Calculated properties

Crystal & Symmetry & Case & Functional & Remark & Result \\
\hline
α-quartz SiO2(10-10) with 7.6 vicinal silanols per nm² & - & C atom (in C3H9Si; bonded to 3 H and Si; one of 3 alike) of the adsorbed product of the step O-H* + SiMe3(NMe2) → O-SiMe3* + HNMe2, coverage 0.76 × 10¹⁴ cm⁻² & PBEsol ΔSCF on r²SCAN+rVV10 geometries & not checked against measurements; the product may have lower forms & ΔE$_B$(C 1s) relative to C bound to one Si and 3 H in gaseous (CH3)3SiN(CH3)2 -0.25 eV \\
a-InGaZnO$_4$ functionalized with OH at 6.9 groups/nm² & - & O atom (bonded to C, and to Ga of the surface; accepting an H bond from O) of intact adsorbed hexafluoroacetylacetone (enol), coverage 0.86 × 10¹⁴ cm⁻² & r²SCAN+rVV10 & one small patch, and a learned potential made the glass; the surface is metastable, as it has a lower form; at best metastable, as a reacted form is lower; a bond of the surface opens & bond distance R(O–C) 1.33 Å; bond length between adsorbate O and surface Ga 1.90 Å; H-to-acceptor distance in the hydrogen bond received from oxygen 1.81 Å; height h above the top non-H atom of the adsorbate-free slab 0.6 Å \\
the reaction CHC(O)NC* → CNCO* + CH* on Ru(10-15) & - & - & RPBE//rev-vdW-DF2 & not checked against measurements & surface reaction energy ΔE, each adsorbate in its own cell -0.73 eV \\
zinc blende boron nitride & - & $\mathrm{Ni_{B}}$, charge-neutral, N↑ − N↓ = 3 & r²SCAN + T-matrix and Boltzmann transport & this method missed its lab check; leaves out scattering by the defect's spin or reorientation & lattice contribution to the thermal conductivity at 300 K with 1 × 10¹⁷ defects per cm³ 811 W/m·K; lattice component of the thermal conductivity at 300 K with 1 × 10¹⁸ defects per cm³ 784 W/m·K; κ$_L$ at 300 K with 1 × 10¹⁹ defects/cm³ 660 W/m·K; lattice thermal conductivity at 300 K for a defect concentration of 1 × 10²⁰ cm⁻³ 362 W/m·K; κ$_{lat}$(300 K) at a defect concentration of 1×10²¹ cm⁻³ 118 W/m·K \\
a-HfO$_2$ functionalized with OH at 6.7 groups/nm² & - & surface O atom (bonded to H and 3 Hf; 2.5 Å below the adsorbate-free surface's top heavy atom) beside reacted MeSO3H (split into CH3O3S (on Hf) and H (on O)), coverage 0.84 × 10¹⁴ cm⁻² & PBEsol ΔSCF on r²SCAN+rVV10 geometries & its lab check passed, but had no case like this; one small patch, and a learned potential made the glass; other products may be lower & O 1s core-electron binding energy (CEBE) from the adsorbate-free substrate's vacuum level on a scale anchored to one measured line 536.84 eV; O 1s chemical shift referenced to the substrate's own O 1s line 2.33 eV \\
decomposition of surface-bound MoOBr to surface-bound MoBr and oxygen adatom on Mo(110) & - & - & r²SCAN+rVV10//rev-vdW-DF2 & the same calculation in rev-vdW-DF2 missed its lab check; further bonds break past the saddle & forward activation barrier from the adsorbed reactant 0.33 eV \\
amorphous TiO$_2$ with 4.1 OH per 100 Å² of surface & - & MoCl5 adsorbed on a full inhibitor layer of butylphosphonic acid (bound by BuPO3H2 + OH* → PC4H10O3* + H2O; 3.4 per nm²), less one molecule per cell,, surface cell area 1.46 nm² & r²SCAN+rVV10 & one patch of a glass that a learned potential made; the reference layer relaxed to a lower form & minimum Cl(molecule)–H(inhibitor) distance 2.17 Å; minimum Mo(molecule)–O(inhibitor) distance 2.03 Å; vertical distance of the precursor's Mo above the undisturbed layer's highest heavy atom 1.5 Å; net charge of the adsorbed molecule by Bader charge analysis -0.16 e \\
SiI$_3$N(CH$_3$)$_2$ adsorbate on Mo$_3$Si(110), Si-terminated & - & - & optB88-vdW//rev-vdW-DF2 & the same calculation in rev-vdW-DF2 missed its lab check on binding energies; an adsorbate has partly split & ΔG$_{ads}$ (harmonic approximation, 200 °C, 10 Pa) -0.02 eV; ΔG$_{ads}$ (harmonic approximation, 300 °C, 10 Pa) 0.29 eV; ΔG$_{ads}$ (harmonic approximation, 400 °C, 10 Pa) 0.59 eV \\
atomic O adsorbed on Cu(100), with half a layer of Cl in fourfold hollows (c(2×2)) & - & coverage of 0.99 × 10¹⁴ cm⁻² & r²SCAN+rVV10 & - & shortest O-Cu bond length between adsorbate and surface 1.94 Å \\
interstitial O in amorphous Ga2O3 & - & at a site where it rests at charge 0 as a peroxide ion, with O bonded to Ga at 1.95 Å, Ga at 2.10 Å, and O bonded to Ga at 1.93 Å, Ga at 2.01 Å & HISS & a learned potential made the glass; not checked against measurements, and a related check on crystals missed; one site in one model & (0/-2) level's depth below the conduction band minimum 2.07 eV; (0/-2) level relative to the valence band maximum 2.61 eV \\
reaction 2 WO2Cl2(g) → W(s) + WOCl4(g) + 3/2 O2(g) & - & - & ωB97M(2) with measured sublimation enthalpies & the same calculation in ωB97M-V missed its lab check & Δ$_r$H(298 K) 7.96 eV \\
reaction GeH$_3$(SH)(g) + e⁻ → GeH$_2$(SH)⁺(g) + H⁻(g) + e⁻ & - & - & r²SCAN-D4//ωB97X-D3(BJ) & not checked against measurements & 0 K thermochemical threshold energy 10.08 eV \\
TiN(111) with a full monolayer of O at the next-layer N lattice sites and 1/3 ML H bonded to O & - & reaction OH* + EtOH → OEt* + H2O (EtOH = ethanol), supercell area 0.93 nm², p$_{gas}$ = 10 Pa & transition-state theory on rev-vdW-DF2//r²SCAN+rVV10 & this method missed its lab check on sticking probabilities & Arrhenius activation energy of the reaction from the adsorbed state at 250 °C 2.29 eV; log10 of the rate constant from the adsorbed state in s⁻¹ at 250 °C -9.8; base-10 logarithm of the reverse rate coefficient in s⁻¹ at 250 °C -11.3; log10 of the probability of reaction per gas-surface collision at 250 °C -20.3 \\
wurtzite AlN alloyed with B at 8.33% of the cation sites & - & (0001) epitaxial film, +3% biaxial strain, alloy modeled by one Al$_{44}$B$_4$N$_{48}$ SQS, polarization reversal of 48 formula units along the lowest path found without constraints & r²SCAN+rVV10 & not checked against measurements & ΔE$_{sw}$ (switching barrier) 75.4 meV per formula unit \\
(0001)-oriented wurtzite Ga$_{0.67}$Sc$_{0.33}$N between shorted (111)-oriented aluminum electrodes & - & 8 cation planes thick, ordered alloy with zigzag chains of the rarer cation, fcc Al strained to fit the film, single domain & PBEsol with a finer k-mesh on r²SCAN+rVV10 geometries & the same calculation in r2SCAN+rVV10 missed its lab check; an electrode reconstructed; an interface reacted; includes any change in the interface's bonding & Φ$_n$(P away from electrode) − Φ$_n$(P toward electrode) -0.17 eV \\
amorphous In-Ga-Zn oxide (In:Ga:Zn = 5:1:3) & - & O atom (bonded to 4 In; 3.93 Å from the defect) at interstitial H (charge +1; as a hydroxyl; nearest metals In at 2.6 Å, Zn at 2.6 Å, In at 2.6 Å, In at 2.6 Å and In at 2.7 Å) & r²SCAN & such values missed their lab check; a learned potential made the glass & ¹⁷O quadrupole coupling C_Q (eQV_zz/h) 2.26 MHz; η (EFG) 0.73 \\
reaction 3 Ir(CH2CHCH2)3(g) + 5 SiH3N(CH3)2(g) → Ir3Si5(s) + 32/3 CH3CHCH2(g) + 5 HCN(g) + 21/2 H2(g) & - & - & rev-vdW-DF2 & this method missed its lab check, putting depositions too far uphill & electronic contribution to the reaction energy 0.07 eV; Δ$_r$G at 200 °C, p$_i$ = 1 bar for every gas -14.17 eV; Δ$_r$G at 300 °C, p$_i$ = 1 bar for every gas -16.79 eV; Δ$_r$G at 400 °C, p$_i$ = 1 bar for every gas -19.40 eV \\
monoclinic ZrO2 & P21/c & Cu on Zr's site, charge -2, spin 1/2, about C1 symmetry, nucleus: Zr with 7 O at 2.01 to 2.31 Å, 3.6 Å from the atom with the most spin & DD-PBE0 on HSE06 geometries & hardly checked against measurements for such a metal; the isotropic part is numerically unsure by about 3 MHz; the isotropic part lacks core polarization & isotropic hyperfine parameter a for zirconium-91 -6.09 MHz \\
hydroxylated (0001) surface of wurtzite ZnO with 5.6 bridging OH groups per nm² & - & surface Zn atom (bonded to 5 O; 1.1 Å below the adsorbate-free surface's top heavy atom; one of 2 alike) beside intact adsorbed MeOH, coverage 0.92 × 10¹⁴ cm⁻² & HSE06 ΔSCF on r²SCAN+rVV10 geometries & the slab has an unscreened polarization field; the slab's own field lowers the top's lines by roughly 0.2 eV against the substrate's; a bond of the surface opens & Zn 2p3/2 chemical shift referenced to the substrate's own Zn 2p3/2 line 0.28 eV \\
titanium monoaluminide & P4/mmm, No. 123 & F trapped at a vacancy of Ti, F with 4 Ti neighbors, one Al vacates its site to form the antisite Al_Ti, incl. vacancy formation, μ_F from the HF/H$_2$ couple, μ_Ti from pure Ti & r²SCAN+rVV10 on rescaled r²SCAN geometries & not checked against measurements; run without spin, though r2SCAN would give the crystal moments & dissolution energy neglecting zero-point vibrations 1.73 eV; heat of solution with the ZPE correction calculated in r2SCAN 1.67 eV \\
zinc blende gallium(III) phosphide & - & $\mathrm{P_{i}}$, net charge +1 e & r²SCAN & - & Bader partial charge q on one phosphorus atom lying 3.3 Å from the defect center -0.77 e; P Bader charge averaged over 2 atoms located 3.6 Å from the center of the defect -0.78 e; Ga Bader charge averaged over 2 atoms located 3.8 Å from the center of the defect 0.80 e; Bader partial charge q on one phosphorus atom lying 4.0 Å from the defect center -0.77 e; Ga Bader charge averaged over 2 atoms located 4.0 Å from the center of the defect 0.78 e; Bader partial charge q on one gallium atom lying 4.8 Å from the defect center 0.81 e \\
a stack of monoclinic HfO2(010) between TiN(001) electrodes & - & interface 2 & GGA-PBEsol & one small model of the interface; the same calculation in HSE06 failed its lab check on electron barriers & p-type SBH, E$_F$ − E$_{VBM}$(oxide) 3.37 eV \\
transition-state structure for vapor-phase formation of Al(CH$_3$)$_2$(NH$_2$) and Si(CH$_3$)(NH$_2$)$_3$ from Al(CH$_3$)$_3$ and Si(NH$_2$)$_4$ & - & singlet path; second reactant: a molecular model of an amino group; surface modeled: silicon nitride & ωB97X-D3(BJ) & - & Si-C distance (forming bond) 2.35 Å; Mayer bond order of the forming Si-C bond 0.44 \\
gas-phase dissociation Zn(OH)(Me-amd)⁺ → Zn(Me-amd)⁺ + OH & - & Me-amd: N,N'-dimethylacetamidinato & ωB97M-V//ωB97X-D3(BJ) & not checked against measurements & reaction energy for dissociation at 0 K 3.16 eV \\
gas-phase reaction Ir(hfac)(CO)2 → Ir(hfac)(CO) + CO & - & hfac: hexafluoroacetylacetonato & CCSD(T)//PBE0-D3(BJ) & not checked against measurements & reaction enthalpy for bond cleavage at 298 K 285.9 kJ mol⁻¹ \\
(2×1) Si(100) with H on every dimer atom, one each & - & etch step (*Si)SiF3 + H2O(g) → *SiH + SiF3(OH)(g) (H2O breaking the last Si-Si back bond; once the site has reacted with 2 HF), 1.18 nm² supercell & transition-state theory on HSE06-D3(BJ)//r²SCAN+rVV10 & r2SCAN+rVV10 missed its lab check on barriers & log10 of the pseudo-first-order rate constant in s⁻¹ per free site, from the gas at 1 Torr and 25 °C -19.2; log10 of the pseudo-first-order rate constant in s⁻¹ per free site, from the gas at 1 Torr and 250 °C -10.0; log10 of the pseudo-first-order rate constant in s⁻¹ per free site, from the gas at 1 Torr and 600 °C -4.9; log10 k (k in s⁻¹) at 25 °C, starting from the adsorbed state -12.5; log10 k (k in s⁻¹) at 250 °C, starting from the adsorbed state -2.3 \\
wurtzite AlN & P63mc & Na on Al's site, charge -2, no free-carrier scattering, 1e20 defects/cm³, averaged over directions & r²SCAN + T-matrix and Boltzmann transport & this method missed its lab check on dopants that give free carriers; the defect's scattering is probably a little low & κ$_{lat}$ at 300 K with the defect modeled as a pure force-constant perturbation 171 W/m·K \\
solid In(C9H15N2)(Me)2 (C9H15N2 has SMILES CC(C)(C)NCc1ccc[n-]1) & - & hypothetical molecular crystal isostructural with its aluminum counterpart, space group P21/c, 4 formula units per primitive cell & rev-vdW-DF2 & the real compound may be bridged, and far less volatile & density 1.500 g/cc; lattice parameter along the unique axis 12.758 Å \\
thermal ALD of Al3Sc on Al/Sc-terminated Al3Sc(111) from Sc(MeCp)3, then AlH3(N(CH3)3) & - & doses: 10 Pa for 2 s then 100 Pa for 10 s, with 5 s purges & a mean-field microkinetic model on RPBE//rev-vdW-DF2 (worse than guessing on published processes) & this model missed its lab check; growth from the precursor alone may be false; the precursor already loosens a ligand as it lands; the model has no sink for the precursor's carbon, so any that stays limits growth; saturation is unsure, as dense layers rebuild the surface; the cycles deposit an excess of the co-reactant's metal; the co-reactant alone keeps depositing its own metal & net Al GPC at 100 °C 19000 atoms/nm²; net Sc GPC at 100 °C 0.00 atoms/nm²; net Al GPC at 200 °C 1.1e+06 atoms/nm²; net Sc GPC at 200 °C 0.00 atoms/nm²; net Al GPC at 300 °C 7.8e+06 atoms/nm²; net Sc GPC at 300 °C 0.00 atoms/nm² \\
second transition state in the aqueous cleavage of the Si-N bond of Si(OSi(OH)3)(OH)2-NHSiH3 (a cluster model of nitride with silica on it) by OH⁻ & - & 3 further explicit waters, etchant at 1 mol/L, associative path; at this point: H transfer & ωB97M-V/SMD//B3LYP-D4 & - & WBI(Si–N_leaving) 0.49; IAO partial charge of the central Si 1.84 e; partial charge on the leaving nitrogen from intrinsic atomic orbital analysis -1.05 e \\
gaseous Zn(GeH3)Cl⁺ & - & doublet, cation of: chloro(germyl)zinc & ωB97X-D3(BJ) & - & stockholder (Hirshfeld) charge on Zn 0.64 e; Hirshfeld charge on the germyl ligand 0.50 e; stockholder (Hirshfeld) charge on Cl -0.15 e; Zn Hirshfeld spin population 0.34; Hirshfeld spin population on the germyl ligand 0.55; Cl Hirshfeld spin population 0.11 \\
an extra Ir atom in amorphous Ni50Ta50 & - & relaxed from the largest voids, mean over sites & RPBE on r²SCAN geometries & not checked against measurements; a learned potential made the glass & formation energy in the Ir-rich limit (bulk Ir reference) -0.48 eV; saddle-point solution energy of the lowest-barrier hop vs. bulk Ir 1.02 eV \\